{"formula": "LaFeSi3", "sg": "I4mm", "xc": "MS-PBEl", "density of states within about 0.2 eV of the Fermi level [states/eV per atom]": 0.442}
{"formula": "B₄C₄La", "sg": "P6̄m2", "case": "+1.2% (0001) biaxial strain", "xc": "MS2", "density of states within about 0.2 eV of the Fermi level [states/eV per atom]": 0.405, "energy relative to the unstrained cell [meV/atom]": 4.397, "mean in-plane stress, positive in tension [GPa]": 6.286}
{"formula": "Bi₂Hf₃RuZr₃", "sg": "P6̄2m", "xc": "AM05", "density of states within about 0.2 eV of the Fermi level [states/eV per atom]": 0.935}
{"formula": "BaPdIrSi2", "sg": "I-4m2", "xc": "DFT-HSE06", "density of states within about 0.2 eV of the Fermi level [states/eV per atom]": 0.405}
{"formula": "H₃Ni", "sg": "Pm3̄m", "xc": "rMS-RPBEl", "density of states within about 0.2 eV of the Fermi level [states/eV per atom]": 0.221, "mean Fermi velocity [10⁵ m/s]": 5.986}
{"formula": "BaCo₂Si", "sg": "Pmmn", "xc": "TM", "density of states within about 0.2 eV of the Fermi level [states/eV per atom]": 0.584, "spin polarisation near the Fermi level [%]": -6.94, "largest spin moment on one atom [μB]": 1.463}
{"formula": "Se₂Te₂WZr", "sg": "P3̄m1", "xc": "OFR2", "density of states within about 0.2 eV of the Fermi level [states/eV per atom]": 0.470}
{"formula": "Co₄CuSb₃Sr₂", "sg": "P4̄m2", "case": "lattice fixed to that of Sr₂Rh₄CuSb₃", "xc": "DFT-r2SCAN", "density of states within about 0.2 eV of the Fermi level [states/eV per atom]": 0.566, "spin polarisation near the Fermi level [%]": -36.75, "largest spin moment on one atom [μB]": 1.836}
{"formula": "Hg₂Te₃Zn", "sg": "P3̄m1", "xc": "LDA (VWN)", "remark": "doubtful", "density of states within about 0.2 eV of the Fermi level [states/eV per atom]": 0.531}
{"formula": "NbSnS2Se2", "sg": "C2/m", "xc": "HSE06+D3(BJ)", "density of states within about 0.2 eV of the Fermi level [states/eV per atom]": 0.319, "shear modulus (Hill average) [GPa]": 29.55, "Young's modulus (Hill average) [GPa]": 72.77, "Poisson's ratio (Hill average)": 0.231}
{"formula": "Al₄BN₄P", "sg": "R3m", "case": "at 1 GPa", "xc": "DFT-r2SCAN", "density of states within about 0.2 eV of the Fermi level [states/eV per atom]": 0.106}
{"formula": "Ag₄Au₂NiPt", "sg": "Pm", "case": "-3% (001) biaxial strain", "xc": "DFT-PBEsol", "density of states within about 0.2 eV of the Fermi level [states/eV per atom]": 0.446, "energy relative to the unstrained cell [meV/atom]": 28.23, "mean in-plane stress, positive in tension [GPa]": -10.30}
{"formula": "AgAu₂Cu₂In₂", "sg": "C2/m", "xc": "DFT-PBEsol", "density of states within about 0.2 eV of the Fermi level [states/eV per atom]": 0.271}
{"formula": "β-SiZr", "sg": "Cmcm", "case": "ε_[100] = +0.75%, uniaxial", "xc": "SCAN", "density of states within about 0.2 eV of the Fermi level [states/eV per atom]": 0.254, "mean Fermi velocity [10⁵ m/s]": 4.996}
{"formula": "MoReS₆Ti", "sg": "Cm", "case": "ε_[100] = +3.6%, uniaxial", "xc": "rev-vdW-DF2", "density of states within about 0.2 eV of the Fermi level [states/eV per atom]": 0.212, "energy relative to the unstrained cell [meV/atom]": 1.832, "uniaxial stress, positive in tension [GPa]": 0.814}
{"formula": "AuHgY₄", "sg": "P4/mmm", "case": "lattice fixed to that of Y₄AuZn", "xc": "SCAN+rVV10", "density of states within about 0.2 eV of the Fermi level [states/eV per atom]": 1.602}
{"formula": "MoRh₈", "sg": "I4/mmm", "case": "-1% (001) biaxial strain", "xc": "MS-B86bl", "density of states within about 0.2 eV of the Fermi level [states/eV per atom]": 0.932}
{"formula": "CoFePd₆", "sg": "P4/mmm", "xc": "DFT (LDA)", "density of states within about 0.2 eV of the Fermi level [states/eV per atom]": 1.454, "spin polarisation near the Fermi level [%]": -60.54, "largest spin moment on one atom [μB]": 3.094}
{"formula": "FeSn4", "sg": "P4/mcc", "case": "+1.5% biaxial strain in the (001) plane", "xc": "DFT-r2SCAN", "remark": "doubtful", "density of states within about 0.2 eV of the Fermi level [states/eV per atom]": 0.448, "energy relative to the unstrained cell [meV/atom]": 6.206, "mean in-plane stress, positive in tension [GPa]": 2.818}
{"formula": "TiAu4", "sg": "I4/m", "case": "+1.5% uniaxial strain along [110]", "xc": "DFT-r2SCAN", "density of states within about 0.2 eV of the Fermi level [states/eV per atom]": 0.624, "energy relative to the unstrained cell [meV/atom]": 0.922, "uniaxial stress, positive in tension [GPa]": 1.181}
{"formula": "BiCoTi₃", "sg": "P2₁/m", "xc": "DFT-PBEsol", "density of states within about 0.2 eV of the Fermi level [states/eV per atom]": 1.165}
{"formula": "MnP-type SV", "case": "uniaxial strain ∥ [100]: +1.6%, transverse dimensions constant", "xc": "DFT (LDA)", "density of states within about 0.2 eV of the Fermi level [states/eV per atom]": 0.965}
{"formula": "Al₄CoCu", "sg": "C2/m", "xc": "DFT-PBEsol", "density of states within about 0.2 eV of the Fermi level [states/eV per atom]": 0.317}
{"formula": "Zr3Ti3GaBi2", "sg": "P-62m", "case": "+1.6% biaxial strain in the (0001) plane", "xc": "DFT-r2SCAN", "density of states within about 0.2 eV of the Fermi level [states/eV per atom]": 0.332, "energy relative to the unstrained cell [meV/atom]": 6.324, "mean in-plane stress, positive in tension [GPa]": 3.162}